Computed values

DFT (PBEsol) gives a (100) slab of RuW<sub>8</sub> (I4/mmm, tetragonal) (9.4 Å thick) a surface energy σ of 4.18 J/m2. HSE06 hybrid DFT predicts that a (100) slab of Al<sub>2</sub>InSb<sub>3</sub> (C2, monoclinic) (13.3 Å thick) has a surface energy σ of 0.52 J/m2. SCAN+rVV10 predicts that Se substituting for F in KBrF4 (I4/mcm) (1 in 16) has a total spin magnetic moment of the cell of 1 μB and a maximum local spin moment of 0.513 μB. r2SCAN meta-GGA gives a (100) thin film of CaMn<sub>2</sub>NP (thickness t ≈ 7 Å (ordered-cell indices), Fe substitution at the outermost Mn sites) a calculated bandgap energy of 0.00 eV. SevenNet-l3i5 (machine-learned potential) gives Y3C2 (R-3m) an elastic tensor component C<sub>44</sub> of 15.20 GPa, a Poisson's ratio (Hill) of 0.290, a longitudinal wave velocity of the polycrystalline aggregate of 4.804 km s⁻¹, a v<sub>t</sub> (polycrystal) of 2.613 km s⁻¹ and a Debye temperature from elastic wave velocities of 312.8 K. r2SCAN meta-GGA predicts that the (11-20) surface of AgAl6 (R-3m) (4.3 Å film) has a WF of 4.25 eV. DFT (PBEsol) gives the (100) surface of Nb3N (Pnma) (11.0 Å film) a density of states within about 0.2 eV of the Fermi energy of 0.677 states/eV per atom. r2SCAN meta-GGA predicts that AlNb (P4/nmm, tetragonal) has a unit-cell parameter a of 3.436 Å, a unit-cell edge length c of 5.859 Å, a D<sub>calc</sub> of 5.756 g/cc, an average nearest-neighbour interatomic distance of 2.778 Å and a mean separation ⟨d⟩ between niobium and its 14 closest neighbors of 3.014 Å. HSE06 hybrid DFT predicts that a (10-10) slab of Bi<sub>2</sub>GaZr<sub>6</sub> (P-62m, hexagonal) (19.9 Å thick) has a WF of 3.48 eV. r2SCAN meta-GGA gives YLuBi2O8 (C2) a cell volume per atom of 13.0 A^3/atom. PBEsol+SOC gives a (110) slab of FeLuNO (P4/mmm, tetragonal) (4.6 Å thick) a surface energy σ of 0.80 J/m2. DFT (PBEsol) gives a Sr<sub>Ba</sub> center in Ba<sub>2</sub>LaO<sub>6</sub>Ru (P-1, triclinic) (1-in-6 replacement) (remark: not the ground state) a total spin magnetic moment of the cell of 9 μB and a maximum local spin moment of 1.670 μB. DFT-LDA predicts that a (010) thin film of AsMgPSi (film thickness ca. 8 Å, Miller indices {110} in the underlying tetragonal lattice, Sb substitution at the outermost As positions) has a valence band maximum below the vacuum level of 5.23 eV. LAK gives TiW<sub>7</sub> (Im-3m, cubic) a density of states within about 0.4 eV of the Fermi energy of 0.435 states/eV per atom. DFT (PBEsol) gives a Sb<sub>S</sub> center (site 5 of 8) in Cd<sub>4</sub>MgS<sub>8</sub>Zn<sub>3</sub> (P3m1, trigonal) (1-in-24 replacement) (remark: doubtful: the moment doesn't fit the electron count, so bands are partly filled on this k-mesh) a total spin magnetic moment of the cell of 0.750 μB and a maximum local spin moment of 0.168 μB. HSE06 hybrid DFT predicts that a Sr<sub>K</sub> center (site 2 of 2) in K<sub>2</sub>LaO<sub>4</sub>Y (P2/m, monoclinic) (1-in-8 replacement) has a calculated maximum gap around the Fermi energy of 4.746 eV and a calculated energy gap between occupied and unoccupied states of 0.000 eV. r2SCAN meta-GGA gives a (100) slab of HfSi<sub>2</sub>Ta<sub>2</sub>Zr (I4mm, tetragonal) (3.8 Å thick) a WF of 3.91 eV. r²SCAN+rVV10 predicts that a neutral C interstitial in Zr2FePd9 (P4/mmm) (24-atom cell) (remark: doubtful: the average over energy may be far from the value at the Fermi level itself, and can even change the other way) has a density of states within about 0.4 eV of the Fermi energy of 0.325 states/eV per atom. DFT (PBEsol) predicts that a Fe<sub>Ga</sub> center (site 2 of 3) in As<sub>5</sub>Ga<sub>5</sub>InP (P2, monoclinic) (1-in-10 replacement) (remark: doubtful: the moment doesn't fit the electron count, so bands are partly filled on this k-mesh) has a total spin magnetic moment of the cell of 3.182 μB and a maximum local spin moment of 2.570 μB. r²SCAN+D3(BJ) gives an ultrathin sheet of SeV<sub>2</sub> (P4/nmm, tetragonal) (number of layers: 2) an average nearest-neighbour interatomic distance of 2.537 Å, a thickness excluding van der Waals radii of 16.12 Å and an average spacing between neighboring layers of 9.498 Å. HSE06 hybrid DFT predicts that a (11-20) slab of Al<sub>3</sub>CuNi (R3m, rhombohedral) (8.3 Å thick) has a density of states within about 0.2 eV of the Fermi energy of 0.346 states/eV per atom. PET-MAD-S 1.6 (machine-learned potential) predicts that Ti5NbC2 (Pm) has a v<sub>t</sub> (polycrystal) of 3.323 km s⁻¹ and a Debye temperature from elastic wave velocities of 454.1 K. OFR2 predicts that a Ge<sub>As</sub> center (next to 1 As and 3 Re) in As<sub>7</sub>Re<sub>3</sub> (Im-3m, cubic) (1-in-28 replacement) (remark: doubtful: it includes the strain energy of another functional's geometry) has a ΔE<sub>sub</sub> of -0.59 eV. r²SCAN+SOC gives Ge substituting for Ga in PdNiGa (P4/nmm) (1 in 8) (remark: doubtful: it includes the strain energy of another functional's geometry) a ΔE<sub>sub</sub> of -0.12 eV.